DFT results

Compound, Case, Functional, Bader atomic charge of the reacting zinc atom in the transition-state structure [e], Bader atomic charge of the reacting xenon atom in the transition-state structure [e], Bader atomic charge of the reacting fluorine atom in the transition-state structure [e]
bare zinc-blende ZnS(110), "etch step XeF2(g) → F (on 1 Zn) + XeF (on 1 S) (XeF2 breaking its Xe-F bond), 1.22 nm² cell", r2SCAN+rVV10, 1.08, 0.95, -0.71